Computed values

A (221) slab of V-Mo-Re compound V$_{2}$MoRe (space group Fm$\bar{3}$m) was studied in r2SCAN, where its vacuum work function equals 4.11 eV. Within r2SCAN, a (01$\bar{1}$5) slab of Pr-Mg-Ni-Pd compound PrMg$_{2}$Ni$_{8}$Pd (space group R$\bar{3}$m) is found to have a vacuum work function of 3.73 eV.